{"formula": "N5Ta3", "sg": "Cmcm", "case": "Si_N, Wyckoff position 8f, coordinated by 4 Ta at 2.12 Å on average", "xc": "HSE06", "remark": "this charge state isn't settled", "Si–N nearest-neighbour bond length for charge +7 [angstrom]": 1.73, "Si dopant offset from the lattice site at q = +7 [angstrom]": 1.88, "Si–N nearest-neighbour bond length for charge +5 [angstrom]": 1.69, "Si dopant offset from the lattice site at q = +5 [angstrom]": 2.82, "Si–N nearest-neighbour bond length for charge +1 [angstrom]": 1.85, "Si dopant offset from the lattice site at q = +1 [angstrom]": 2.29}